Crystal, Theory, Remark, Result
cubic InSb (110) with a tetragonal Cu2S (100) overlayer, r2SCAN+rVV10, -, work of separation 0.44 J m-2; shortest nearest-neighbour distance across the interface 2.56 Å; interface dipole 0.48 eV
rhombohedral BaTiO3 (11-20) with a trigonal Ag2F (10-10) overlayer, r2SCAN+rVV10, this method failed a lab check: work of separation, work of separation 1.57 J m-2